{"compound": "ordered LiCl₀.₇₅Br₀.₂₅", "space_group": "C2/m", "system": "+1.2% biaxial strain in the (010) plane", "method": "PBEsol", "CBM effective mass [mₑ]": 0.44}
{"compound": "SnCd2ZnO4", "space_group": "P3m1", "method": "PBE", "mean density of states in a window of roughly ±0.2 eV centred on EF [states/eV per atom]": 0.090}